First-principles data

Task: estimate the scalar-relativistic CCSD(T) result for a pair of neutral F and Tl atoms in vacuum (lowest-energy state found, zero impact parameter, as a function of c.m. collision energy) (remark: not checked against measurements; lacks spin-orbit coupling, which matters here).
Answer: distance of closest approach r0 at E = 1 eV 1.543 Å, distance of closest approach r0 at E = 3 eV 1.494 Å, distance of closest approach r0 at E = 10 eV 1.380 Å, distance of closest approach r0 at E = 30 eV 1.211 Å and distance of closest approach r0 at E = 100 eV 0.970 Å

Q: What does transition-state theory on HSE06-D3(BJ)//r2SCAN+rVV10 give for the reaction N-H* + TaCl5 → N-TaCl4* + HCl on NH2/NH-terminated amorphous Si3N4 (4.3 NH2/nm², 4.3 NH/nm²) (1.16 nm² surface unit cell, gas-phase pressure of 10 Pa) (remark: not checked against measurements; its edge-sharing tetrahedra may be unusually reactive; one patch of a glass that a learned potential made; the adsorbed by-product has given its proton to another atom; the slab has a lower form)?
A: The Arrhenius desorption energy E_des of the gaseous product, T = 250 °C is 0.64 eV and the log10(k_des/s⁻¹) of the gaseous product at 250 °C is 10.0.

Q: What does LAK on r2SCAN geometries give for an In atom (bonded to 5 O; 2.72 Å from the defect) at interstitial H (charge +1; as a hydroxyl; nearest metals Ga at 2.5 Å, In at 2.7 Å, Zn at 3.0 Å, In at 3.2 Å and Ga at 3.6 Å) in amorphous InGaZnO4 (cooled at 270 K/ps) (remark: such values missed their lab check, which had only other elements; a learned potential made the glass)?
A: The ¹¹⁵In NQCC (C_Q) is -218 MHz.

Task: estimate the one-shot HSE06 on r2SCAN+rVV10 orbitals and geometries result for a Pca2_1 HfO2 (101) slab in vacuum (8 cation layers) (c-axis polarization, per 36 Å² cell: 1 extra Cl⁻ on the positive side, 1 extra H⁺ on the negative side) (remark: this method missed its lab check; sensitive to the arrangement of H; the k-mesh can miss a band edge).
Answer: IP (bulk VBM, P⁺ surface) 8.25 eV and E_vac − E_VBM(bulk) at the negative polar surface 6.87 eV

Task: estimate the HSE06 result for hexagonal In3AgZr5 (No. 193) (r2SCAN lattice parameters and atomic positions).
Answer: average Fermi velocity 3.71 ×10⁵ m/s

Task: estimate the RPBE result for a single adatom of Ru on Ta(110) with one quarter of its top-layer sites taken by Pt (remark: the same calculation in r2SCAN+rVV10 missed its lab check on metal adatoms; the added element's arrangement is assumed).
Answer: adatom binding energy relative to the free atom (negative = bound) -5.803 eV

Q: What does LAK give for interstitial O in a stack of monoclinic HfO2(010) between Mo(110) electrodes with 5.6 more O per nm² (interface 1, 3.8 Å between the defect and the outermost electrode plane, in m-phase HfO2, 9.4·10¹³ cm⁻²) (remark: one site in one model; the defect moves or rebonds away from this site)?
A: The defect-to-electrode electron transfer (Bader charge analysis) is -1.00 and the oxygen Bader charge is -1.37 e.

Task: estimate the rev-vdW-DF2//r2SCAN+rVV10 result for the reaction Ru(PhEt)(Et-chd) → Ru(PhEt)* + Et-chd* (Ru(PhEt)(Et-chd) = (1-ethyl-1,4-cyclohexadiene)(ethylbenzene)ruthenium) at a full inhibitor layer of acetic acid (bound by AcOH → C2H3O2* + ½ H2; 5.6 per nm²), less one molecule per cell, on clean TiN(100) surface (A = 1.78 nm² per cell) (remark: not checked against measurements; a spectator ligand has slipped on or left its metal; from a constrained structure, not a true saddle).
Answer: transition-state energy relative to the separated reactants 2.58 eV, barrier height measured from the adsorbed state 3.47 eV and shift of the transition-state energy by the inhibitor, inhibited less uninhibited surface, each at its best site 2.19 eV

Task: estimate the optB88-vdW//rev-vdW-DF2 result for the reaction CH3CH2C(O)CHCHCHC* + O* → CH3CH2C(O)CHCCHC* + OH* on Ru(0001) (remark: the same calculation in rev-vdW-DF2 missed its lab check).
Answer: Ea relative to separately adsorbed reactants 1.59 eV

Task: estimate the PBEsol result for the 16-formula-unit anatase TiO2 cell containing 2 Nd_Ti and 1 oxygen vacancy (V_O) (lowest-energy config. found, stress = 0, SG P1, ideal anatase axes, a ≤ b, single domain, const. strain, T = 0 K) (remark: the same calculation in r2SCAN+rVV10 missed its lab check; seems to include a switch that may be irreversible; the cell is polar, so this may be a frozen ferroelectric's response).
Answer: secant permittivity along b between ±1 MV/cm 81.2, induced polarization along b at 1 MV/cm (stiffer sense) 4.21 μC/cm2, ESD at 1 MV/cm along b (stiffer bias polarity) 2.06 J/cm³, field-induced polarization at 1 MV/cm along b in the softer sense 9.98 μC/cm2 and stored energy density at 1 MV/cm along the b axis for the softer field polarity 2.26 J/cm³

Q: What does r2SCAN+rVV10 give for a top Al atom (originally bonded to 4 F and 2 O) carrying 1 OCH3 (the surface has 1 F fewer) on amorphous form of AlOF (1.39 nm² cell of a rebuilt version of the surface) (remark: one site of one small amorphous model)?
A: The QTAIM charge of the Al atom is 2.62 e, the total Bader charge of the ligands is -0.85 e, the outward displacement of the Al atom is 0.04 Å, the shortest Al–surface bond length is 1.84 Å and the number of bonds still linking the Al atom to the surface is 4.

Task: estimate the rev-vdW-DF2 result for acac* + H2O* → Hacac* + OH* on Rh(211) (Hacac: acetylacetone (enol), acac: acetylacetonate).
Answer: O-H separation at the saddle point for the dissociating bond 1.29 Å, O-H bond length in the transition state (forming bond) 1.15 Å, magnitude of the imaginary frequency at the transition state in the rigid-slab approximation 407 1/cm, Bader charge on the adsorbate in the transition state (net) -0.50 e and ZPE difference between transition state and initial state -0.06 eV

Task: estimate the HSE06-D3(BJ)//r2SCAN+rVV10 result for the ligand transfer F* + AlCl(CH3)2 → Cl* + AlF(CH3)2, which hands Cl to a top Al atom (originally bonded to 6 F) on α-AlF3(01-12) at its sixfold site (1.92 nm² cell) (remark: r2SCAN+rVV10 missed its lab check on barriers; a higher saddle may lie on the way; a lower path may exist).
Answer: barrier height measured from the adsorbed state 1.32 eV, transition-state energy relative to the separated reactants -0.83 eV, barrier for the reverse step, starting from the adsorbed products 1.78 eV and effective barrier including desorption, defined as the largest rise from any state to a later state 2.71 eV

Q: What does scalar-relativistic r2SCAN give for a pair of neutral He and Sn atoms in vacuum (lowest electronic state found, interaction energy divided by the bare nuclear Coulomb repulsion) (remark: not checked against measurements)?
A: The screening function Φ(R = 2.4 Å) is 0.000140 and the screening function Φ(R = 2.6 Å) is 6.46e-05.

Q: What does r2SCAN+rVV10 give for a cluster of 5 molybdenum atoms on an octahedrally coordinated (1T) PtSe2 monolayer (lowest-energy flat-lying configuration) (remark: the flat form isn't level)?
A: The smallest Mo-Mo separation within the cluster is 2.20 Å, the shortest distance to a surface Se atom is 2.37 Å, the cluster net charge from Bader analysis is 2.06 e, the sum of the Hirshfeld spin moments of the cluster atoms is 1.7 μ_B and the cluster adhesion energy referenced to the unrelaxed gas-phase cluster in its supported shape (positive means bound) is 6.68 eV.

Task: estimate the RPBE result for an individual Ir atom on the (111) surface of Cu (remark: the same calculation in r2SCAN+rVV10 missed its lab check on metal adatoms).
Answer: adatom binding energy relative to the free atom (negative = bound) -3.591 eV

Task: estimate the r2SCAN+rVV10 result for the reaction SiH3Cl → SiH3* + Cl* on OH-terminated amorphous Al2O3 (7.2 OH nm⁻²) (A = 1.11 nm² per cell) (remark: this method missed its lab check on barriers; a lower path may exist; one patch of a glass that a learned potential made; the slab has a lower form).
Answer: transition-state energy relative to the separated reactants 0.17 eV

Task: estimate the rev-vdW-DF2 result for the band of the Ge-O stretch of OH bonded to Ge (one mode per cell) at the reacting site after the step O-H* + Hf(NMe2)4 → O-Hf(NMe2)3* + HNMe2 on Ge(100)-(2×1), with one OH and one H on each dimer, and every OH on the same side of the row (1.3 nm² cell) (remark: the product may have lower forms).
Answer: avg. bond length (stretching bonds) 1.803 Å

Task: estimate the r2SCAN+rVV10//rev-vdW-DF2 result for SiH4(ads) on Br-precovered Mo(110) with an Br areal density of 3.6 × 10^14 cm⁻² (in-plane cell area 1.12 nm²) (remark: the same calculation in rev-vdW-DF2 missed its lab check on clean surfaces; an adsorbed state may be short-lived; it may split as it lands).
Answer: Ead (negative = bound) -2.53 eV and shift in adsorption energy vs. the clean surface (positive if weaker) 0.26 eV

Q: What does PBEsol on r2SCAN geometries give for the model's only Ta atom bonded to five C and one Hf in the electrode in a stack of monoclinic HfO2(001) between TaC(001) electrodes (remark: atoms' shifts narrowly missed their lab check; one small model of the interface)?
A: The Ta 4f XPS chemical shift in the initial-state picture, measured from the mean line position inside the electrode is -0.35 eV.

Task: estimate the r2SCAN+rVV10 result for the reaction OH(surface) + 1/2 Cl2(g) → Cl(surface) + 1/2 O2(g) + 1/2 H2(g) on GaN(0001) surface with 3/4 ML OH and 1/4 ML H2O atop Ga, after substitution of Cl for 5.7 OH per nm² (surface area of 1.05 nm² per cell) (remark: not checked against measurements; a rebuilt layer, which a real surface needn't reach; the polar slab has an unscreened field; the starting surface has a lower form).
Answer: coverage-averaged reaction energy, 0 → this coverage 1.07 eV

Q: What does LAK on r2SCAN geometries give for a Ga atom (neighbours O at 1.80, 1.85 and 1.89 Å; nearest metal Ga at 2.83 Å; 1.79 Å from the defect) with the most spin in its sphere at an O vacancy (charge +1; the missing O was bonded to 3 Ga; nearest metals Ga at 1.8 Å, Ga at 1.8 Å, Ga at 2.4 Å, Ga at 3.3 Å and Zn at 3.4 Å) in amorphous InGaZnO_x (In/Ga/Zn molar ratio 1/2/1) (remark: not checked against measurements; a learned potential made the glass; the isotropic part lacks core polarization; this form is never the stable one in HSE06)?
A: The ⁶⁹Ga isotropic hyperfine coupling constant is 1202 MHz, the principal value of A(⁶⁹Ga) with the smallest magnitude is 1138 MHz, the principal ⁶⁹Ga HFCC (middle in magnitude) is 1140 MHz and the ⁶⁹Ga hyperfine tensor eigenvalue of greatest magnitude is 1327 MHz.

Q: What does B3LYP-D4/C-PCM give for the first intermediate for Si-Ge bond breaking with aqueous HF2⁻ as the etching species (SiGe represented by the Si(GeH3)(OH)2-GeH3 cluster) (no further explicit waters, etchant at 1 mol/L, associative path; at this point: adduct)?
A: The Si(central)–Ge(leaving) bond length is 2.407 Å, the length of the new Si-F bond is 1.782 Å and the angle of the new bond relative to the bond to the leaving group is 89 deg.

Q: What does ωB97M-V/SMD//B3LYP-D4 with no outer waters give for aqueous-phase [Si(C2H4NO2)(OH)3] (trigonal bipyramidal, singlet, ligand bound by 1 amine N and 1 carboxyl O; ligand, in any protonation state: glycinate)?
A: The IAO partial charge of Si is 1.88 e, the intrinsic atomic orbital charge on the glycinate ligand is -0.32 e, the average intrinsic atomic orbital (IAO) charge per OH ligand is -0.52 e and the maximum hydrogen IAO charge is 0.414 e.

Q: What does r2SCAN+rVV10 give for a wurtzite-phase Al0.67Sc0.33N (0001) layer between two grounded Si-terminated NiSi2 (111) contacts (8 cation planes thick, ordered alloy with zigzag chains of the rarer cation, fluorite-type NiSi2 strained to fit the film, abrupt single-domain model, polarized from bottom to top, with one N moved from the film's outermost layer into the electrode at the top interface, one per 83 Å², neutral cell, planes counted from the interface that the polarization points away from) (remark: not checked against measurements)?
A: The mean QTAIM charge of the cations in cation plane 7 is 2.22 e and the mean QTAIM charge of the cations in cation plane 8 is 2.08 e.

Q: What does transition-state theory on r2SCAN+rVV10 give for the reaction [CH2O]* + Hf(NMe2)4 → NMe2* + [CH2O]Hf(NMe2)3* (Hf(NMe2)4 = tetrakis(dimethylamido)hafnium) at a full inhibitor layer of trimethoxy(propyl)silane (bound by Si(nPr)(OMe)3 → SiC5H13O2* + CH2O* + ½ H2; 2.0 per nm²) on bare W(110) (1.48 nm² cell, gas at 10 Pa) (remark: not checked against measurements; an unconfirmed saddle; the product can fall back, so it assumes a further step that takes 1 s; with estimated vibrations)?
A: The log₁₀ of the net reaction rate per surface site (s⁻¹) at 150 °C, side reactions ignored is -28.1, the log₁₀ of the net reaction rate per surface site (s⁻¹) at 250 °C, side reactions ignored is -26.5 and the log₁₀ of the net reaction rate per surface site (s⁻¹) at 350 °C, side reactions ignored is -25.4.

Task: estimate the r2SCAN + T-matrix and Boltzmann transport result for Nb on Si's site in 4H-SiC (P63mc) (4H polytype, quasi-cubic (k) Si site, charge +1, no free-carrier scattering, averaged over directions) (remark: this method missed its lab check on dopants that give free carriers; the defect's scattering is probably a little low; rough, as it's largely extrapolated to long waves).
Answer: lattice thermal conductivity κL (300 K, 1e21 defects/cm³) 64.0 W/m-K

Task: estimate the r2SCAN ΔSCF result for a hydroxyl's O at an O vacancy holding two H (charge +2) in amorphous InGaZnO_x (In/Ga/Zn molar ratio 4/1/1) (remark: a learned potential made the glass; without the cell's charged background, about 0.2 eV higher per unit of positive charge; some sites include a lasting rearrangement of the glass).
Answer: mean O 1s binding energy of 4 sites minus that of all O atoms in the defect-free film 1.42 eV, Eb(O 1s, lowest of 4 sites) − Eb(O 1s, defect-free film mean) 1.24 eV and Eb(O 1s, highest of 4 sites) − Eb(O 1s, defect-free film mean) 1.79 eV

Task: estimate the harmonic transition-state theory on RPBE//rev-vdW-DF2 result for the reaction TaNCl* + H* → TaN* + HCl* on N-terminated ε-TaN(10-11) (remark: only an estimate, as no saddle converged; a reactant or product has no intact minimum).
Answer: log10 of the forward rate coefficient in s⁻¹ per surface site at 200 °C, for unit coverages of the reactants -25.1, log10 of the forward rate coefficient in s⁻¹ per surface site at 300 °C, for unit coverages of the reactants -18.4 and log10 of the forward rate coefficient in s⁻¹ per surface site at 400 °C, for unit coverages of the reactants -13.7

Q: What does ωB97X-D3(BJ) give for gaseous CClI⁻ (doublet, anion of: chloroiodomethylene)?
A: The net atomic charge of carbon in the Hirshfeld scheme is -0.36 e, the net atomic charge of chlorine in the Hirshfeld scheme is -0.26 e, the net atomic charge of iodine in the Hirshfeld scheme is -0.38 e, the spin population (Hirshfeld) of the carbon atom is 0.81, the spin population (Hirshfeld) of the chlorine atom is 0.13 and the spin population (Hirshfeld) of the iodine atom is 0.07.

Q: What does r2SCAN ΔSCF give for a random atom in amorphous InGaZnO_x (In/Ga/Zn molar ratio 2/2/1) (free of defects) (remark: not checked against measurements; a learned potential made the glass)?
A: The mean Zn 2p binding energy of 16 sites minus that of all Zn atoms in the defect-free film is 0.02 eV, the Eb(Zn 2p, lowest of 16 sites) − Eb(Zn 2p, defect-free film mean) is -0.43 eV, the Eb(Zn 2p, highest of 16 sites) − Eb(Zn 2p, defect-free film mean) is 0.42 eV, the 1σ width of the Zn 2p core-level shift (CLS) distribution for 16 sites is 0.23 eV, the average Zn 2p chemical shift for zinc bonded to 4 O (10 sites, relative to the mean zinc binding energy in the defect-free film) is 0.01 eV and the average Zn 2p chemical shift for zinc bonded to 5 O (6 sites, relative to the mean zinc binding energy in the defect-free film) is 0.03 eV.

Q: What does RPBE//rev-vdW-DF2 give for C2H5* → CH3CH* + H* on Al/Co-terminated CoAl(110) (remark: not checked against measurements)?
A: The ΔE of reaction with adsorbates at infinite separation is -0.37 eV.